Simulation summary

Crystal, Space group, Theory, Remark, Excess enthalpy over a mechanical mixture of Fm-3m Li₆VCl₈ and Fm-3m Li₆VBr₈ [meV per atom]
Li6VBr4Cl4, I4/mmm, r²SCAN, doubtful: the cell and its end members may not have kept one structure, 11.70
Li6VBr2Cl6, Fm-3m, rSCAN, doubtful: it includes the strain energy of another functional's geometry, 11.17